| Crystal | Space group | Functional | Result |
|---|---|---|---|
| calcium rhodium hydride Ca2RhH4 | #139 | r²SCAN | theoretical density 3.41 g/cc; decomposition energy ΔEd (compound minus competing phases) 1 meV atom⁻¹; atomisation energy per atom 3.36 eV atom⁻¹; DOS at the Fermi level 0.29 per eV per atom |
| Cs2RbYF6 | Fm-3m | r²SCAN | theoretical density 4.09 g/cc; decomposition energy ΔEd (compound minus competing phases) 11 meV atom⁻¹; atomisation energy per atom 4.72 eV atom⁻¹ |